Simulation summary

At the HSE06 hybrid DFT level, BCa2FO3 (R-3c) shows a theoretical smallest direct gap of 5.098 eV, a shear modulus (Hill average) of 9.19 GPa, a Young's modulus (Hill average) of 26.14 GPa, an elastic constant C11 of 83.37 GPa, an elastic constant C12 of 42.06 GPa and an elastic constant C13 of 43.54 GPa.